First-principles data

freestanding (100)-oriented tetragonal HfO$_{2}$ (P42/nmc) thin film with a thickness of 8 cation layers, orientation given for a 3.6 × 3.6 × 5.2 Å bulk cell, top and bottom each with 2 × (O exchanged for 2 F) per 37 Å² | r2SCAN+rVV10 (remark: not checked against measurements; it may have no barrier to the lower form; rough, as the bare film leaves this phase; only metastable) | total-energy change per oxygen atom of the bare film replaced by 2 F, with uptake of HF and release of H$_{2}$O (exothermic if negative) -2.183 eV